Calculated properties

transition-state theory with Eckart tunneling on ωB97M-V//ωB97X-D3(BJ) predicts that the homogeneous gas-phase protolytic reaction between In(CH3)2Cl and HCl producing In(CH3)Cl2 and CH4 (remark: this method missed its lab check on rates) has a decadic logarithm of the fraction of reactive collisions in the infinite-pressure limit at 100 °C of -9.0, a decadic logarithm of the fraction of reactive collisions in the infinite-pressure limit at 200 °C of -7.9, a decadic logarithm of the fraction of reactive collisions in the infinite-pressure limit at 300 °C of -7.2 and a decadic logarithm of the fraction of reactive collisions in the infinite-pressure limit at 400 °C of -6.7.